At the optB88-vdW level, Ba3Zr2O7 (I4/mmm) shows an atomic volume of 16.2 Å³ per atom.
According to PET-MAD-S 1.6 (machine-learned potential), Cu2In2SSe3 (C2) (biaxial ε∥ = +1.5%, (100) plane) has an atomic volume of 23.9 Å³ per atom.
According to PET-OMat-S (machine-learned potential), Ti3MoN2 (Imm2) (+1.5% uniaxial strain along [001]) has an atomic volume of 12.6 Å³ per atom.
At the SCAN level, AlGaO3 (Cm) shows an atomic volume of 13.9 Å³ per atom.